DFT results

Calculations on a two-dimensional crystal of MgSnSi2O6 (parallel-stacked bilayer, Sn on top of Si) with DFT (r2SCAN) yield a theoretical minimum direct energy gap of 3.064 eV.